{"compound": "Zr15N16", "space_group": "Im-3m", "system": "(100) surface", "method": "DFT (r2SCAN)", "surface energy [J/m²]": 1.49}
{"compound": "(0001) hexagonal CrMn3TiZr surface", "space_group": "P63mc", "method": "DFT (r2SCAN)", "surface energy [J/m²]": 2.32}
{"compound": "(211) cubic Ge3N4 surface", "space_group": "I-43d", "method": "DFT (r2SCAN)", "remark": "may be polar", "surface energy [J/m²]": 2.33}
{"compound": "(100) tetragonal GaLiP4Sn2 surface", "space_group": "I-4", "method": "DFT (r2SCAN)", "surface energy [J/m²]": 0.83}
{"compound": "(100) cubic Ni2O7Tl2 surface", "space_group": "Fd-3m", "system": "no spin", "method": "DFT (r2SCAN)", "remark": "may be polar", "surface energy [J/m²]": 1.54}
{"compound": "(110) tetragonal AlCuN4Si2 surface", "space_group": "I-4", "method": "DFT (r2SCAN)", "surface energy [J/m²]": 3.17}
{"compound": "(331) cubic Cd2FNb2O6 surface", "space_group": "Fd-3m", "method": "DFT (r2SCAN)", "surface energy [J/m²]": 0.67}
{"compound": "(201) monoclinic Cd4Hg3I2Te6 surface", "space_group": "Cm", "method": "r2SCAN+rVV10", "surface energy [J/m²]": 0.28}